| formula | case | theory | remark | result |
|---|---|---|---|---|
| amorphous SiO2 surface with OH at an areal density of 4.1 nm⁻² | surface Si atom (bonded to H and 3 O; 1.2 Å below the adsorbate-free surface's top heavy atom) beside reacted AlHMe2 (split into C2H6Al (on O) and H (on Si)), coverage = 0.69/nm2 | PBEsol ΔSCF on r²SCAN+rVV10 geometries | its lab check passed, but had no case like this; one small patch, and a learned potential made the glass; the surface is metastable, as it has a lower form; other products may be lower | binding energy Eb of the silicon 2p3/2 level with respect to the vacuum level of the surface without adsorbates (calibrated to one measured line) 108.26 eV; ΔBE(Si 2p3/2) vs. the substrate peak -0.33 eV |
| isolated neutral Sc–Tl atom pair | lowest of the calculated electronic states | scalar-relativistic r²SCAN | - | energy separation of the two lowest-lying electronic configurations found at an internuclear distance of 2 Å 0.04 eV; energy separation of the two lowest-lying electronic configurations found at an internuclear distance of 2.2 Å 0.09 eV; energy separation of the two lowest-lying electronic configurations found at an internuclear distance of 2.4 Å 0.21 eV; energy separation of the two lowest-lying electronic configurations found at an internuclear distance of 2.6 Å 0.36 eV |
| glassy InGaZnO4 | Ga atom (neighbours O at 1.83, 1.84 and 1.84 Å; H at 1.71 Å; nearest metal Ga at 3.06 Å; 1.71 Å from the defect) at an O vacancy holding two H (charge +2; as one H on metal and a hydroxyl; the missing O was bonded to 2 Ga and 1 Zn; nearest metals Ga at 1.8 Å, Ga at 1.9 Å, Zn at 2.5 Å, Zn at 3.9 Å and Ga at 3.9 Å) | r²SCAN | such values missed their lab check; a learned potential made the glass | quadrupole interaction constant C_Q of the ⁷¹Ga nucleus -17.0 MHz; ηQ 0.75 |
| conversion of the ring species cyclo[CCHCH(O)CHCHCH]* to cyclo[CCCH(O)CHCHCH]* with release of H* onto Mo(321) | - | optB88-vdW//rev-vdW-DF2 | the same calculation in rev-vdW-DF2 missed its lab check | Ea from the adsorbed reactant 0.28 eV |